Simulation summary

formula; space group; theory; surface energy γ [J m⁻²]
LiAl31 (111) surface; Pm-3m, No. 221; r2SCAN meta-GGA; 0.92